| Formula | Case | Method | Adsorption energy E_ads of H at the HSE06 level [eV] | OH adsorption energy (HSE06) [eV] | HSE06 adsorption energy difference E_ads(H) − E_ads(OH) [eV] |
|---|---|---|---|---|---|
| Chevrel Mo6LiSe8 | (10-11) slab | the study of adsorption in HSE06 (starting from r2SCAN's structures) | -0.03 | 0.356 | -0.39 |